Calculations on the Zn$_{Ga}$ defect in beta-Ga$_{2}$O$_{3}$ (tetrahedral Ga site, -1 charge state, free-carrier scattering neglected, directionally averaged) with r2SCAN + T-matrix and Boltzmann transport (remark: this method missed its lab check on dopants that give free carriers; the defect's scattering is probably a little low) yield a lattice thermal conductivity at 300 K (1e17 defects/cm³) of 18.7 W/(m K), a lattice thermal conductivity at 300 K (1e18 defects/cm³) of 18.7 W/(m K), a lattice thermal conductivity at 300 K (1e19 defects/cm³) of 18.6 W/(m K), a lattice thermal conductivity at 300 K (1e20 defects/cm³) of 17.7 W/(m K) and a lattice thermal conductivity at 300 K (1e21 defects/cm³) of 13.4 W/(m K).
Calculations on a surface Si atom (bonded to 4 Co and 3 Si, and to W of the adsorbate; 1.6 Å below the adsorbate-free surface's top heavy atom) beside reacted WCl5 (split into Cl2W (on Co and Si), 2 × Cl (on Si) and Cl (on Co and Si)) on uncovered (111) face of CoSi$_{2}$ with a terminal silicon–cobalt–silicon trilayer (θ = 0.91 nm⁻²) with r2SCAN+rVV10 (remark: other products may be lower) yield a shortest bond length Si-Co of 2.18 Å, a longest bond length Si-Co of 2.32 Å, a shortest bond length Si-Si of 2.56 Å, a longest bond length Si-Si of 2.58 Å and a bond length Si-W (to the adsorbate) of 2.59 Å.
With r2SCAN+rVV10, we obtain for an O atom (in OH; bonded to H, and to Ta of the surface; donating an H bond to O; one of 2 alike) of reacted H2O2 (split into 2 × OH (on Ta)) on TaN(100) (cubic, clean, distorted) (θ = 0.65 nm⁻²) (remark: the thin slab distorts; the surface is metastable, as it has a lower form; other products may be lower) a bond length O-H of 0.97 Å, a bond length O-Ta (to the surface) of 1.91 Å, a hydrogen-bond length from H to its acceptor (donated to O) of 1.97 Å and a height above the adsorbate-free surface's top heavy atom of 1.5 Å.
With BEEF-vdW on rev-vdW-DF2 geometries, we obtain for an ordered monolayer of the alkyne C10H18 (R-C≡CH → RCC* + ½ H2, R = octyl) on bare Au(111) (3.92 molecules per nm², 2 per cell) (remark: this kind of calculation missed its lab check; such changes were mostly too negative; without the herringbone reconstruction) a change in work function on coating of -1.74 eV.
With HSE06 on r2SCAN+rVV10 geometries, we obtain for a vacuum-separated ZrO$_{2}$ (100) slab containing 6 cation layers and constructed from the monoclinic structure (space group P21/c) (28 Å² surface cell, 1 × (one O swapped for 2 Cl) on each of the top and bottom faces) (remark: not checked against measurements; the k-mesh can miss a band edge) an ionisation energy (mean of both faces) of 8.47 eV, an electron affinity (mean of both faces) of 4.29 eV and a theoretical band gap (counting any surface states) of 4.18 eV.
Calculations on the reaction Zr* + 4 F* + 3 Al(CH3)3(g) → Zr vacancy + ZrF(CH3)3(g) + 3 AlF(CH3)2(g) at a top Zr atom (originally bonded to 6 F) on β-ZrF4(100) (1.54 nm² cell) with RPBE//r2SCAN+rVV10 (remark: r2SCAN+rVV10 missed its lab check on which materials etch) yield an overall reaction energy per atom removed of 1.72 eV.
Calculations on tantalum diffusion by exchange with a vacancy in WSi$_{2}$ [No. 139] (substitutional on the W site, paired with V_W) with optB86b-vdW on r2SCAN geometries (remark: not checked against measurements; a structure wasn't relaxed in its final electronic state; an upper bound; activation energies built on it missed their lab check) yield a migration barrier (within the (001) plane) of 6.69 eV, a upper bound on the migration barrier (in all three dimensions) of 9.40 eV and a top of the highest hop in which the guest moves (above the lowest guest-vacancy pair) of 6.24 eV.
With RPBE, we obtain for CaF$_{2}$ [No. 225] (fluorite phase, (001)[100] shear deformation with the remaining strain components free to relax) a true shear stress (at 21% shear strain) of 4.49 GPa.
With ωB97M-V with measured sublimation enthalpies and rev-vdW-DF2's formation energy of the solid, we obtain for the reaction Ti(N(CH3)2)2Cl2(g) + 3 SiH2I2(g) → TiSi2(s) + 2 CH3NCH2(g) + SiCl2(g) + 4 H2(g) + 6 I(g) (remark: this method missed its lab check) a reaction enthalpy at 298 K of 12.95 eV.
Calculations on wurtzite AlN with Y on 25% of the cation sites, with the dopants filling whole columns along c (stress-free, Al36Y12N48 cell, lowest unconstrained path found for polarization reversal in 48 formula units) with r2SCAN (remark: not checked against measurements) yield a switching barrier of 74.8 meV per formula unit.
Calculations on the reaction O-H* + Mo(PhEt)2 → O-Mo(PhEt)(PhEt·H)* (Mo(PhEt)2 = bis(ethylbenzene)molybdenum) at a full inhibitor layer of aniline (bound by aniline + OH* → C6H6N* + H2O; 4.5 per nm²) on amorphous Al2O3 with 7.2 OH per nm² (1.11 nm² cell, gas at 10 Pa) with transition-state theory on rev-vdW-DF2//r2SCAN+rVV10 (remark: not checked against measurements; a structure isn't fully relaxed; a surface atom is drawn up, over an unknown barrier; crowded by its periodic images; from a constrained structure, not a true saddle; one patch of a glass that a learned potential made; the slab has a lower form; with estimated vibrations) yield a log10 of the rate constant of the reaction from the adsorbed state in s⁻¹ (250 °C) of -78.9.
Calculations on wurtzite GaN with Be on 8.33% of the cation sites and O on 8.33% of the anion sites (σ = 0, Ga$_{44}$Be$_{4}$N$_{44}$O$_{4}$ SQS (one configuration), homogeneous P reversal, wurtzite → h-BN-like → inverted wurtzite) with LDA (remark: not checked against measurements) yield a switching barrier of 433.6 meV per formula unit, an energy of the reversed state relative to the start, with the dopants left in place of 2.0 meV per formula unit and a spontaneous polarization (half the charge switched along c) of 135.1 μC/cm².
With harmonic transition-state theory on RPBE//rev-vdW-DF2, we obtain for EtCp + O → cyclo[C(CH$_{2}$CH$_{2}$)CHCHCHCH] + OH (all species adsorbed on Mo(110)) a log10 of the forward rate constant in s⁻¹ (200 °C, per site at unit coverages) of -4.7, a log10 of the forward rate constant in s⁻¹ (300 °C, per site at unit coverages) of -1.8, a log10 of the forward rate constant in s⁻¹ (400 °C, per site at unit coverages) of 0.3 and a log10 of the backward rate constant in s⁻¹ (300 °C, per site at unit coverages) of 7.5.
Calculations on Rh(111) with adsorbed HCl and no other surface species or termination layer (not dissociated, surface concentration 1.01E14 cm-2) with rev-vdW-DF2 (remark: the same calculation in r2SCAN+rVV10 missed its lab check; at best metastable, as a reacted form is lower in r2SCAN+rVV10) yield an adsorption energy (negative if bound) of -0.33 eV.
With r2SCAN+rVV10//rev-vdW-DF2, we obtain for the reaction SiH2Br* → SiH2* + Br* on Si-terminated ZrSi2(021) (axes c < a < b) (remark: not checked against measurements) a reaction energy (each species adsorbed separately) of -0.80 eV.
With harmonic transition-state theory on RPBE//rev-vdW-DF2, we obtain for the reaction AlClI2* → AlI2* + Cl* on Al/Ni-terminated NiAl(110) a log10 of the backward rate constant in s⁻¹ (300 °C, per site at unit coverages) of 11.6 and a log10 of the reaction probability per collision from the gas (300 °C) of -1.5.